DFT results

At the PBE level, PdNiSi$_2$ (P2$_1$/m) shows a DOS within ~0.2 eV of E$_F$ of 0.354 states/eV per atom.
At the r²SCAN level, CaCu$_2$Si$_2$ (I4/mmm) shows a DOS within ~0.2 eV of E$_F$ of 0.291 states/eV per atom.
According to r²SCAN, the (100) surface plane of WMoC (I$\bar{4}$m2) (4.3 Å thin film) has a DOS within ~0.2 eV of E$_F$ of 0.509 states/eV per atom.
According to vdW-DF, a (0001) film of Ni2In3 (about 10 Å thick, with Al for the outermost In) has a DOS within ~0.2 eV of E$_F$ of 0.345 states/eV per atom.
According to rev-vdW-DF2, the (11$\bar{2}$0) surface plane of hcp rhodium (8.2 Å thin film) has a DOS within ~0.2 eV of E$_F$ of 1.590 states/eV per atom.
At the PBE level, the (11-20) surface of GeSnC2 (R3m) (5.1 Å film) shows a DOS within ~0.2 eV of E$_F$ of 0.280 states/eV per atom.
At the PBEsol level, the (100) surface plane of HgIn$_2$ (I4/mmm) (6.8 Å thin film) shows a DOS within ~0.2 eV of E$_F$ of 0.515 states/eV per atom.
According to PBEsol, the (010) surface of Ni2GeSi (P21/m) (3.4 Å film) (remark: doubtful) has a DOS within ~0.2 eV of E$_F$ of 0.321 states/eV per atom.
At the PBE level, the (110) surface plane of Mn$_2$NiZn (P4/mmm) (8.2 Å thin film) shows a DOS within ~0.2 eV of E$_F$ of 0.602 states/eV per atom, a spin polarisation in the vicinity of the Fermi level of -24.67 % and a highest spin moment of any atom of 3.777 μ_B.
According to r²SCAN, the (010) surface plane of TiIrSi$_2$ (P2$_1$/m) (8.0 Å thin film) has a DOS within ~0.2 eV of E$_F$ of 0.573 states/eV per atom.
According to rSCAN, the (11$\bar{2}$0) surface plane of AlB$_2$ (aluminum diboride) (P6/mmm) (9.0 Å thin film) has a DOS within ~0.2 eV of E$_F$ of 0.166 states/eV per atom.
At the PBEsol level, Ti2AgZn (P4/mmm) shows a DOS within ~0.2 eV of E$_F$ of 1.214 states/eV per atom, an average electron speed at the Fermi level of 3.099 10⁵ m/s, a spin polarisation in the vicinity of the Fermi level of -9.24 % and a highest spin moment of any atom of 0.265 μ_B.
According to PBEsol, the (100) surface plane of ZrTa$_2$Ga$_9$ (C2/m) (13.8 Å thin film) has a DOS within ~0.2 eV of E$_F$ of 0.395 states/eV per atom.
According to LDA, the (001) surface plane of MoCo$_2$B$_4$ (Immm) (12.3 Å thin film) has a DOS within ~0.2 eV of E$_F$ of 0.406 states/eV per atom.
According to PBEsol, the (100) surface of Ti2VMoN2 (Imm2) (8.0 Å film) has a DOS within ~0.2 eV of E$_F$ of 0.852 states/eV per atom.
According to r2SCAN+rVV10+SOC, LaCo$_2$Ge$_2$ (I4/mmm) has a DOS within ~0.2 eV of E$_F$ of 0.698 states/eV per atom.